Computed values

PBEsol+DMFT gives Pd3Se4 (C2/m) (-1% uniaxial strain along [100]) a max. long-lived d moment (PM state) of 0.050 μ_B, a max. d-shell μ_inst of 0.933 μ_B and an effective mass enhancement of 1.058. PBEsol+DMFT gives Fe2PtPdNi4 (Pmm2) a max. long-lived d moment (PM state) of 2.737 μ_B and a max. d-shell μ_inst of 2.903 μ_B. PBEsol+DMFT predicts that Zr2OsCo (R-3m) (-3% biaxial strain in the (110) plane) (remark: not the ground state) has a max. long-lived d moment (PM state) of 0.627 μ_B, a max. d-shell μ_inst of 1.521 μ_B and an effective mass enhancement of 1.821. PBEsol+DMFT gives FeB (P-6m2) (+1.5% strain applied along the [1-100] axis) a max. long-lived d moment (PM state) of 0.187 μ_B, a max. d-shell μ_inst of 1.643 μ_B and an effective mass enhancement of 1.395.